ωB97M-V//ωB97X-D3(BJ) run on gas-phase dissociative electron attachment e⁻ + SiCl3(acac) → SiCl3 + acac⁻, acac: acetylacetonato (remark: not checked against measurements) finished: thermodynamic threshold (T = 0 K) = 1.51 eV
r2SCAN-D4//ωB97X-D3(BJ) run on dissociative ionization of gaseous CoF by electron impact to give Co + F⁺ + 2 e⁻ (remark: not checked against measurements; a ground state's spin is unsure) finished: thermodynamic threshold (T = 0 K) = 22.22 eV
ωB97M-V//ωB97X-D3(BJ) run on gas-phase dissociative ionization e⁻ + GeH2Ph → GeH2⁺ (as loosely held pieces) + Ph + 2 e⁻ (remark: not checked against measurements) finished: thermodynamic threshold (T = 0 K) = 11.32 eV
ωB97M-V//ωB97X-D3(BJ) run on formation of the SiFI2⁺/F⁻ ion pair in electron collisions with free SiF2I2 molecules (remark: not checked against measurements) finished: thermodynamic threshold (T = 0 K) = 10.66 eV